HSE06 run on V2RhPt3 (space group Pmm2), (110) surface, 4.4 Å film (remark: doubtful: it includes the strain energy of another functional's geometry) finished: surface energy = 2.00 J m-2
HSE06 run on Pt2GeSi2 (space group P21/m), (100) surface, 11.9 Å film finished: computed band-gap energy = 0.00 eV
r2SCAN run on RaSb2O6(10-11) surface (space group P-31m, no. 162), 11.0 Å thick layer (remark: doubtful: the cell isn't fully relaxed) finished: CBM depth below vacuum = 3.99 eV
PBEsol run on SnV6Ge (space group Pm-3, no. 200), Sb-on-Sn substitution (Sb(Sn)), substitution level 1/4 finished: N(E) within ~0.4 eV of EF = 1.266 states/eV per atom
HSE06 run on Al2Ag3La (space group P6/mmm, no. 191), Au-on-Ag substitution (Au(Ag)), dopant: Au, 16.7% finished: N(E) within ~0.4 eV of EF = 0.422 states/eV per atom
r2SCAN run on Bi2RuLiO6 (space group P21/c, no. 14), neutral O vacancy (V(O)) (4-fold site), 40-atom supercell, elemental reference states (remark: not the ground state) finished: defect formation energy = 3.09 eV
r2SCAN run on Cu3KRb2As2 (space group R-3m, no. 166) finished: unit-cell edge length a = 5.981 Å, c-axis length = 20.63 Å
SevenNet-0+D3(BJ) (machine-learned potential) run on La2BiSbO8 (space group C2) finished: polycrystalline shear wave velocity = 2.683 km/s, elastic Debye temperature θD = 366.5 K
LDA run on Pt2TaS3Se3 (space group Cm, no. 8), 2D slab, 1L nanosheet finished: N(E) within ~0.2 eV of EF = 0.388 states/eV per atom
r²SCAN+rVV10 run on H2Cu3O2F4 (space group P21/c, no. 14), N-on-O substitution (N(O)), substitution level 1/8 (remark: not the ground state) finished: computed largest eigenvalue gap in the neighborhood of the Fermi level = 0.567 eV, computed E_LUMO − E_HOMO = 0.567 eV
LDA run on SnC (space group R-3m, no. 166) finished: mean atomic volume = 15.7 Å3/atom
r²SCAN+D4 run on ZnSiSb2(110) surface (space group I-42d, no. 122), 12.8 Å thick layer finished: computed lowest direct bandgap = 0.784 eV
HSE06 run on InCu3Ag (space group P-1, no. 2) (remark: doubtful: it includes the strain energy of another functional's geometry) finished: ΔEf = 0.01 eV/atom
PBEsol run on Cu9Sc2Ca (space group C2/m, no. 12), neutral Sc-on-Cu antisite defect (Sc(Cu)) (site 3 of 3), 36-atom supercell, elemental reference states finished: defect formation energy = 0.51 eV
HSE12s run on Zn2Cd3Se2Te3(100) surface (space group Imm2, no. 44), 6.5 Å thick layer finished: computed band-gap energy = 2.10 eV
r2SCAN run on MoWSe3Te (space group P-6m2, no. 187) finished: computed largest eigenvalue gap in the neighborhood of the Fermi level = 0.608 eV, computed E_LUMO − E_HOMO = 0.608 eV
HSE06 run on Al4PAs3(11-20) surface (space group P3m1, no. 156), 9.9 Å thick layer finished: computed lowest direct bandgap = 2.493 eV
PBEsol run on MoVF6 (space group R-3, no. 148), neutral Mo-on-vanadium antisite defect (Mo(V)), 32-atom supercell finished: maximum atom-resolved spin moment = 1.913 μB
HSEsol run on Sn2Cu(100) surface (space group Pnma, no. 62), 10.7 Å thick layer finished: computed band-gap energy = 0.00 eV
r2SCAN run on Co3RhLa2As4 (space group P-4m2, no. 115), Sc-on-La substitution (Sc(La)), dopant: Sc, 12.5% finished: N(E) within ~0.4 eV of EF = 0.543 states/eV per atom, spin polarisation of the electronic states near the Fermi level = -0.77 %, maximum atom-resolved spin moment = 1.394 μB
r2SCAN run on AuMg3 (space group P63cm, no. 185), In-on-Au substitution (In(Au)), substitution level 1/6 finished: unit-cell edge length a = 8.143 Å, c-axis length = 8.515 Å, mean distance between the dopant and its 11 nearest neighbours = 3.022 Å, ΔV_atom/V_atom = 2.411 %
r²SCAN+rVV10 run on Ti2HfMgO7 (space group C2, no. 5), neutral Ti vacancy (V(Ti)), 33-atom supercell finished: total magnetization of the cell = 4 μB, maximum atom-resolved spin moment = 0.927 μB
r2SCAN run on Pb2SeTe (space group Pmm2, no. 25), neutral Te vacancy (V(Te)), 32-atom supercell, elemental reference states finished: defect formation energy = 2.14 eV
SevenNet-0 (machine-learned potential) run on La3Co3Sb (space group P63/m) finished: C44 = 20.00 GPa, Poisson's ratio (Voigt–Reuss–Hill average) = 0.366, longitudinal sound velocity vl (polycrystalline) = 3.199 km/s, polycrystalline shear wave velocity = 1.472 km/s, elastic Debye temperature θD = 168.7 K